rev-vdW-DF2 run on HfSSe/SnS2 heterobilayer (top/bottom) in AbC/CaB stacking, upper layer S-Hf-Se bottom to top, atomic planes listed from the bottom, A/B/C for anions, layers strained to share one in-plane unit cell (remark: not checked against measurements; sensitive to the choice of valence shells) finished: relative stacking energy (AbC AbC taken as zero) = 77.46 meV per unit cell, vertical distance between the nearest atomic planes of adjacent layers = 3.568 Å
harmonic transition-state theory on optB88-vdW//rev-vdW-DF2 run on SiH3CH3* ⟶ SiH2CH3* + H* on a 10.1 nm⁻² F-precovered, Si-terminated RhSi(011) surface (MnP type, b < a < c), lateral cell area: 1.58 nm² (remark: the same calculation in rev-vdW-DF2 missed its lab check on clean surfaces' barriers; the layer has a lower arrangement that the search missed; the surface itself rearranges; counts from the reactant's rearranged layer; may include a further rebuilding of the surface; the barrier may be too low, as DFT didn't follow the whole path; any barrier to entering the layer is left out) finished: base-10 logarithm of the reaction probability per incident gas molecule at 300 °C, if not blocked by the layer = 0.0
hybrid DFT (HSE06) run on Ga on Si's site near the interface of SiO2 on the polar faces of GaN, 3.5 Å into the amorphous SiO2 from interface 1, the Ga face, (0001), of GaN against SiO2, at a site bonded to 4 O (remark: one site in one model; this method missed its lab check) finished: isotropic O-17 hyperfine coupling constant of the atom with the largest spin density, charge state 0 = -51.5 MHz
DD-PBE0 on HSE06 geometries run on cubic Y2O3 (Ia-3), Hf on Y's site next to N on O's site, charge +1, spin 1/2, on the Y site with 6 O at a mean 2.28 Å, about C1 symmetry finished: N↑ − N↓ summed over all Hf atoms = -0.02 electrons, N↑ − N↓ summed over all N atoms = 0.86 electrons, N↑ − N↓ summed over all O atoms = 0.13 electrons, N↑ − N↓ summed over all Y atoms = 0.03 electrons
LAK on r2SCAN geometries run on amorphous indium-zinc oxide (1:3 In:Zn), Zn atom (bonded to 4 O; 3.51 Å from the defect) at an O vacancy holding one H (charge -1; as H on metal; the missing O was bonded to 1 In and 3 Zn; nearest metals Zn at 1.5 Å, Zn at 1.9 Å, In at 2.2 Å, Zn at 2.7 Å and Zn at 2.9 Å) (remark: such values missed their lab check; a learned potential made the glass; it may ionize in a larger cell; metals trap two of the electrons, and in HSE06 such forms are almost never as stable as charge +1) finished: ⁶⁷Zn C_Q = 18.6 MHz
rev-vdW-DF2//r2SCAN+rVV10 run on AlN(10-10), with one NH2 on each top Al and one H on each top N, etch step *Al + *NH2 + HF(g) + NH3(g) → *Al-F + NH3(g) + NH3(g) (HF turning NH2 into NH3, with NH3 as the proton's relay), 0.93 nm² cell (remark: not checked against measurements; a barrierless path may exist; a higher saddle may lie on the way; the saddle covers only a later part of the step) finished: activation energy barrier with the start of the path taken as zero = 0.42 eV, ETS (relative to separated reactants) = -0.97 eV
r2SCAN with HSE06 band edges run on alpha-quartz GeO2 (P3121), Pb on Ge's site, with the pure elements as reservoirs (remark: not converged with the cell's size; not checked against measurements) finished: defect formation energy at mid-gap = 3.61 eV, preferred defect charge q with the electron chemical potential at mid-gap = 0.00 e
DFT (r2SCAN) run on amorphous 4:1:1 indium-gallium-zinc oxide, In atom (bonded to 5 O; 2.84 Å from the defect) at an O vacancy (charge 0; the missing O was bonded to 4 In; nearest metals In at 1.8 Å, In at 2.1 Å, In at 2.2 Å, In at 2.8 Å and In at 3.5 Å) (remark: such values missed their lab check, which had only other elements; a learned potential made the glass; includes a lasting rearrangement of the glass) finished: C_Q(¹¹⁵In) = -204 MHz, ηQ = 0.89
ωB97M-V/SMD//B3LYP-D4 run on aqueous hydrolysis of the Si-N bond of Si(OSiH3)3-NHSiH3 (SiON cluster model) assisted by NH3, microsolvated by 3 extra waters, 1 mol/L etchant, associative route (remark: this method missed its lab check) finished: electronic complexation energy (reactant complex minus separated reactants) = -33.3 kJ mol⁻¹, electronic energy of the first transition state (Si-O bond formation) relative to the separated reactants = -22.2 kJ mol⁻¹, ΔEel (separated reactants → INT1 adduct) = -27.7 kJ mol⁻¹, electronic energy of the hydrogen-transfer transition state (TS2) referenced to the infinitely separated reactants = -27.6 kJ mol⁻¹, ΔEel(separated reactants → adduct IM2) = -59.7 kJ mol⁻¹, TS3 electronic energy (H transfer, vs. free reactants) = -15.9 kJ mol⁻¹
hybrid DFT (HSE06) run on beta-gallium sesquioxide (C2/m), carbon substituting for oxygen paired with a gallium self-interstitial (C_O–Ga_i), ground-state configuration in each charge state (remark: not checked against measurements) finished: hydrostatic strain-induced shift in formation energy for charge state q = +3 at ΔV/V = -1.5%, with EF at the valence band maximum = 364 meV, hydrostatic strain-induced shift in formation energy for charge state q = +3 at ΔV/V = +1.5%, with EF at the valence band maximum = -358 meV, formation enthalpy change of the defect in charge state +3 with -2% equibiaxial strain in the (001) plane, Fermi energy at the valence-band edge = 874 meV, formation enthalpy change of the defect in charge state +3 with +2% equibiaxial strain in the (001) plane, Fermi energy at the valence-band edge = -607 meV, ΔEf (q = +3, EF = E_VBM) at -1% strain under uniaxial stress along [100] = 123 meV, ΔEf (q = +3, EF = E_VBM) at +1% strain under uniaxial stress along [100] = -132 meV
r2SCAN+rVV10 run on unsupported (-111) nanosheet comprising 6 cationic layers of m-HfO2 (P21/c), bare, doped with 1 Nb for Hf and 1 N for O per 44 Å² cell, dopants in the middle layers (remark: not checked against measurements) finished: mean doping-induced bond-vector change in cation layer 1 from the surface, averaged over both faces = 0.01 Å, mean doping-induced bond-vector change in cation layer 2 from the surface, averaged over both faces = 0.02 Å, mean doping-induced bond-vector change in cation layer 3 from the surface, averaged over both faces = 0.06 Å
r2SCAN+rVV10//rev-vdW-DF2 run on the reaction Si2H6* → SiH3SiH2* + H* on Mo(321) precovered with 6.3 I per nm², 1.11 nm² cell (remark: the same calculation in rev-vdW-DF2 missed its lab check on clean surfaces' barriers; the layer rearranges into a higher form than its reference, and a lower one may exist; an adsorbate has partly split; an adsorbed state may be short-lived; it may split as it lands; the saddle is mainly another motion than the bond's breaking) finished: activation energy from the adsorbed reactant = 0.17 eV